First-principles data

1. reaction MoO(Cp)* → MoO* + (Cp)* on Mo(111): RPBE//rev-vdW-DF2 (remark: this method puts whole depositions too far uphill) energy change of the surface reaction, each species adsorbed on its own -0.23 eV
2. surface step CH3CH2C(O)CHCHCHCH* + O* → CH3CHC(O)CHCHCHCH* + OH* on the (111) face of iridium: RPBE//rev-vdW-DF2 (remark: not checked against measurements) energy change of the surface reaction, each species adsorbed on its own 0.19 eV
3. amorphous HfO2 with 6.7 OH per nm², reaction O-H* + benzaldehyde → O-(benzaldehyde·H)*, 1.19 nm² cell: optB88-vdW//r2SCAN+rVV10 (remark: not checked against measurements; one patch of a glass that a learned potential made) reaction energy with the products still adsorbed, referenced to the separated reactants -0.68 eV
4. surface step Al(C2H5)2* + IrF6* → Al(C2H5)2F* + IrF5* on the Al/Ir-terminated (110) face of IrAl: optB88-vdW//rev-vdW-DF2 (remark: this method puts whole depositions too far uphill; the surface itself rearranges) energy change of the surface reaction, each species adsorbed on its own -3.01 eV